Computed values

compound  space group  method  remark  result
C16H10HgN4O2  P-1  HSE06+D3(BJ)  doubtful: the cell isn't fully relaxed  electron effective mass 1.06 m_0
MgGa2O4  Pnma  PET-OMAD-S (machine-learned potential)  -  mean atomic volume 9.5 Å^3/atom
IrPO2F6  #65  r²SCAN+D3(BJ)  -  magnetization M 0.20 μ_B/atom
Co2Pd2Ni3  Imm2  GGA-PBEsol  -  unit-cell parameter a 2.573 Å; lattice parameter b 3.533 Å; lattice parameter c 18.06 Å; crystallographic density Dx 10.25 g cm⁻³; mean NN distance 2.465 Å